Computed values

formula & symmetry & system & theory & energy of formation with atoms fixed at their unrelaxed positions [eV] & change in total magnetic moment [μ_B] \\
\hline
Tc₂MnBe₁₆ & R3m & neutral V_Be, under Be-rich growth conditions, 3a site at x = 0, y = 0, z = 0.78 & r2SCAN & 1.73 & 0.4 \\